Within HSE06@PBE, the (010) AgBi2S3Br surface in P21/m (4.0 Å thick) is found to have a computed lowest direct band-gap energy E_dir of 2.405 eV.
InGa2Al2As2P3 in Cm was studied in GFN1-xTB (tight binding), where its G_H equals 32.80 GPa, its VRH Young's modulus equals 84.73 GPa, its maximum zone-centre phonon frequency ω_max of the modelled cell equals 415.9 cm⁻¹, its Hill-averaged Poisson ratio equals 0.291, its empirical-model Hv equals 4.953 GPa and its polycrystalline longitudinal elastic wave velocity v_l equals 5.258 km/s.
Ca3Ag3AsP2 in P-62c was studied in PBEsol, where its crystal density equals 5.463 g/cc, its mean nearest-neighbor separation equals 2.732 angstrom, its a-axis length equals 6.987 angstrom, its cell length c equals 8.349 angstrom, its average nearest-neighbor distance around P (CN = 9) equals 2.811 angstrom and its average nearest-neighbor distance around As (CN = 9) equals 2.887 angstrom.
Within optB86b-vdW, the (100) CoPtGeSi surface in Pmn21 (3.5 Å thick) is found to have a vacuum work function of 4.81 eV.
A neutral Sb vacancy (VSb) in SbTe2 in P-3m1 (27-atom host supercell, Te-rich regime) was studied in WC (remark: doubtful: it includes the strain energy of another functional's geometry), where its ΔE_f equals 1.24 eV.
A (001) film of CoAl (about 12 Å thick (on the ordered crystal's own axes), with Ag for the outermost Al) was studied in PBEsol, where its total magnetic moment per atom equals 0.35 μ_B/atom.
Within r2SCAN, ordered Si1.5Ge0.5C in I-4m2 is found to have an electronic density of states near the Fermi level (within about 0.2 eV) of 0.190 states/eV per atom.
Within PET-OMat-S (machine-learned potential), a neutral Ge vacancy in PdNiGe in P4/nmm (24-atom cell, from the pure elements) is found to have a ΔE_f of 2.44 eV.
The (110) surface of GdLi in Pm-3m (5.2 Å film) was studied in PBEsol, where its mean nearest-neighbor separation equals 3.208 angstrom, its slab thickness between the outermost nuclei equals 3.788 angstrom and its shortest interatomic distance d_min equals 3.111 angstrom.
Al at the Hg position (AlHg) in Mg2Hg in Pnma (1 in every 8 substituted) was studied in PBEsol, where its electronic density of states near the Fermi level (within about 0.4 eV) equals 0.346 states/eV per atom.
the (010) Zr4CN3 surface in C2/m (4.8 Å thick) was studied in r2SCAN, where its electronic density of states near the Fermi level (within about 0.2 eV) equals 0.613 states/eV per atom.
Within PBE, a neutral Ta vacancy (VTa) in Ta2O5 in Cmmm (28-atom host supercell, O-rich regime) is found to have a ΔE_f of 3.18 eV.
Neutral H at an interstitial site (H_i) in GeSi11 in C2 (36-site supercell) was studied in HSE06 (remark: doubtful), where its M_tot per cell equals 0.000 μ_B and its maximum local spin moment equals 0.000 μ_B.
Within LDA, a neutral Mg vacancy (VMg) in alpha-MgH2 (48-site supercell) (remark: doubtful: the moment doesn't fit the electron count, so bands are partly filled on this k-mesh) is found to have a M_tot per cell of 1.883 μ_B and a maximum local spin moment of 0.087 μ_B.
A neutral Ni antisite on the Mg site (NiMg) in perovskite MgCNi3 (35-atom supercell, elemental reference states) was studied in PBE, where its ΔE_f equals 1.64 eV.
Li2La2In11Ga in Fmm2 was studied in PBE (remark: doubtful: it includes the strain energy of another functional's geometry), where its ΔE_mix vs. P4/mmm LiLaIn6 and P4/mmm LiLaGa6 equals 7.198 meV/atom.
Within rev-vdW-DF2, Sb at the Sn position (SbSn) (3-fold site) in Sn2SiS4 in P21/c (1 in every 8 substituted) is found to have a substitution energy E_sub of 1.42 eV.
Within rev-vdW-DF2, Br at the Te position (BrTe) (next to 3 W) in TaWTe4 in P-6m2 (doped with 6.25% bromine and biaxially strained by -3% in the (0001) plane) (remark: doubtful: the cells may differ in a second way, such as a distortion that only some of them made, so their differences needn't come from the stated change) is found to have an electronic density of states near the Fermi level (within about 0.4 eV) of 0.515 states/eV per atom.
Within PET-OMat-S (machine-learned potential), a neutral Cd-on-Te antisite (next to 3 Cd and 1 Mg) in MgCdTe2 in R3m (under -2% of biaxial strain in the (0001) plane ({111} on the underlying cubic axes), 28-atom cell, from the pure elements) is found to have a ΔE_f of 2.78 eV.
Within PBEsol, the (11-20) Hf2P2S surface in P-3m1 (7.5 Å thick) is found to have a surface formation energy of 0.74 J m-2.
Within PBE, vanadium at the Zr position in Ba2HfZrO6 in Fm-3m (25% V substitution) is found to have a computed maximum bandgap in the neighbourhood of the Fermi energy of 1.478 eV and a computed energy separation between the highest filled and lowest empty states of 0.285 eV.
Within r2SCAN, the (110) surface of TiRuTe in F-43m (10.7 Å film) is found to have a computed lowest direct band-gap energy E_dir of 0.391 eV.
A sheet of Sn3SiGeC3 in P3m1 (2 layers) was studied in revPBE, where its electronic density of states at the Fermi level N(E_F) equals 0.196 states/eV per atom.
Within TPSS, a neutral Se vacancy (VSe) (site 2 of 3) in ordered PtS0.5Se1.5 in P3m1 (24-site supercell) is found to have an electronic density of states near the Fermi level (within about 0.4 eV) of 0.262 states/eV per atom.
the (010) ordered Zr0.5Ti0.5Si2 surface in Amm2 (5.4 Å thick) was studied in optB88-vdW, where its electronic density of states near the Fermi level (within about 0.2 eV) equals 0.792 states/eV per atom.
Ga2Te3 in Cc was studied in PBE, where its average nearest-neighbor distance around Te (CN = 2) equals 2.665 angstrom.
Within PBEsol, a (0001) film of Te (about 14 Å thick, with S for the outermost Te) is found to have a vacuum work function of 5.38 eV.
Within MACE-MPA-0 (machine-learned potential), Zr2CN in P4/mmm is found to have a Debye characteristic temperature from elastic data of 723.6 K.
In2GaAlSb3As in Cm was studied in PBE, where its ΔE_mix vs. Cm In2GaAlSb4 and Cm In2GaAlAs4 equals 3.452 meV/atom.
Within r2SCAN, Te substituting for P in hexagonal Na3P in P63/mmc (1 in 6) is found to have an a-axis length of 5.000 angstrom, a cell length c of 9.024 angstrom, a ⟨d⟩ from the doped site to its 11 NNs of 3.240 angstrom and a relative change in mean atomic volume of 6.250 %.
Within PBE+D3(BJ), a free-standing 2D crystal of ordered Hf0.5Ti0.5S2 in P2/m (1L nanosheet) is found to have a cleavage energy of 0.45 J m-2.
ordered Ge0.5Si0.5O2 in Cmmm was studied in r2SCAN, where its computed energy band gap equals 3.34 eV.